At the PET-OMAD-S (machine-learned potential) level, an ultrathin sheet of ReMoTe4 shows an enthalpy of formation of 0.0 eV/atom.
According to r2SCAN meta-GGA, LaCuTa2O7 (space group I-4m2) has an enthalpy of formation of -2.9 eV/atom.
At the DFT (PBEsol) level, orthorhombic NiIrRuSi6 (space group #44) shows an enthalpy of formation of -0.5 eV/atom.
At the PET-OMat-S (machine-learned potential) level, cubic AlSc3N (space group #221) shows an enthalpy of formation of -1.1 eV/atom.
According to DFT-LDA, monoclinic CoPt3Si4 (space group #6) has an enthalpy of formation of -0.7 eV/atom.
According to DFT-LDA, trigonal ordered HfS1.5Se0.5 (space group #164) (remark: doubtful: it includes the strain energy of another functional's geometry) has an enthalpy of formation of -1.7 eV/atom.
At the DFT (PBEsol) level, orthorhombic TaSb2VO10 (space group #38) shows an enthalpy of formation of -1.9 eV/atom.
According to PBE+D3, cubic InN (remark: doubtful: it includes the strain energy of another functional's geometry) has an enthalpy of formation of 0.1 eV/atom. When InN (P63mc) is measured, the formation enthalpy is -4.1 kcal/mol (298.15 K).
At the DFT (PBEsol) level, Na2TaNbO6 (space group C2) (remark: doubtful: it includes the strain energy of another functional's geometry) shows an enthalpy of formation of -2.7 eV/atom.
According to r2SCAN meta-GGA, rutile-type IrO2 (remark: doubtful: it includes the strain energy of another functional's geometry) has an enthalpy of formation of -0.9 eV/atom. In experiments on it, the formation enthalpy is -57.7 kcal/mol (TiO2 type, 298 K).
At the DFT (PBEsol) level, monoclinic FeLiS2O8 (space group #12) shows an enthalpy of formation of -1.6 eV/atom.
At the rev-vdW-DF2 level, rhombohedral SnGe2Sb2Te6 (space group #160) shows an enthalpy of formation of -0.1 eV/atom.